Simulation summary

Formula  Space group  Method  Cell volume per atom [Å3/atom]
In3Mg2Ca3  Immm, no. 71  DFT-PBEsol  25.7